First-principles data

Crystal & System & Functional & Interatomic distance between the reacting hafnium and carbon atoms at the transition state [Å] & Interatomic distance between the reacting carbon and tungsten atoms at the transition state [Å] \\
\hline
bare W(110) slab & reaction HfCp2Me2 → Hf(C5H5)2Me* + Me* (HfCp2Me2 = bis(cyclopentadienyl)dimethylhafnium) at a full inhibitor layer of 3-hexyne (bound by hexyne → C6H9* + ½ H2; 3.4 per nm²), A = 1.48 nm² per cell & r2SCAN+rVV10 & 3.36 & 3.18 \\